First-principles data

Task: estimate the vdW-DF-cx result for the (100) surface of Ni2InBi in Pmn21 (4.1 Å film).
Answer: DOS within ~0.2 eV of E<sub>F</sub> 0.821 states/eV per atom

Q: What does rev-vdW-DF2 give for the (11-20) surface plane of 2H-SiGe (7.9 Å film with H-terminated surfaces)?
A: The E<sub>vac</sub> − E<sub>CBM</sub> is 3.17 eV.

Q: What does GGA-PBEsol give for rhombohedral Ta-V-Co-Ni compound TaV<sub>2</sub>Co<sub>6</sub>Ni<sub>3</sub> in #166?
A: The net magnetization is 0.18 Bohr magnetons per atom.

Q: What does Stillinger-Weber (force field) give for orthorhombic Hg<sub>2</sub>STe in #31?
A: The maximum zone-centre phonon frequency ω<sub>max</sub> of the modelled cell is 336.6 cm-1.

Task: estimate the GGA-PBEsol result for Os-site Ta in orthorhombic OsSb<sub>2</sub> (osmium antimonide) in #58 (1-in-8 replacement) (remark: doubtful: the moment doesn't fit the electron count, so bands are partly filled on this k-mesh).
Answer: net magnetic moment of the simulation cell (spin only) 0.674 μ_B and max. atomic spin moment m<sub>s</sub> 0.251 μ_B

Q: What does AM05 give for cubic Li-Pd-Sn compound LiPd<sub>2</sub>Sn in #225?
A: The DOS within ~0.4 eV of E<sub>F</sub> is 0.405 states/eV per atom.

Task: estimate the LDA result for the (010) surface plane of orthorhombic K<sub>2</sub>PtS<sub>2</sub> (potassium platinum sulfide) in #71 (thickness t = 10.3 Å).
Answer: E<sub>vac</sub> − E<sub>CBM</sub> 4.09 eV

Q: What does GGA-PBEsol give for the (11-20) surface plane of rhombohedral AlVC<sub>2</sub> (aluminum vanadium carbide) in #160 (thickness t = 6.5 Å)?
A: The ionization potential is 4.45 eV.